First-principles data

crystal, space group, system, method, remark, "lowest principal value of the force dipole tensor at defect charge q = -1, Fermi level at the top of the valence band (positive when it dilates the crystal) [eV]", "middle of the three eigenvalues of the elastic dipole P, charge state q = -1, Fermi level pinned at the VBM, P > 0 for expansion [eV]", maximum eigenvalue of the elastic dipole tensor Pij for q = -1 and EF = E_VBM (positive = expansive) [eV]
monoclinic InGaZnO4, P2/m, "indium-site tin adjacent to a zinc vacancy (Sn_In–V_Zn), ordered-cation model, ground-state structure for each q", DFT-r2SCAN, not checked against measurements, -6.4, -2.5, -2.0